Simulation summary

| Compound | System | Functional | Remark | Result |
|---|---|---|---|---|
| amorphous phase of AlN | reaction Al-N + HCl → Al-Cl + H-N of one molecule with one Al-N bond, for one 1.9 Å Al–N linkage taken as typical, its attacked Al having 4 bonds to N and its outgoing N bridging 4 Al at 112°, 116° and 121° to the linkage | PBE0-D3(BJ) on r2SCAN+rVV10 geometries | a learned potential made the glass | calculated band gap at Γ of the host cell before the molecule is added 4.45 eV |
| Cu_Mo defect 1.4 Å below the Mo(100) surface | - | rev-vdW-DF2 | - | Cu height above the topmost atoms of the clean surface -1.39 Å; Cu offset from the lattice site 0.11 Å; r(Cu–nearest Mo) 2.71 Å; QTAIM charge of Cu -0.34 e; max. host atom displacement 0.32 Å |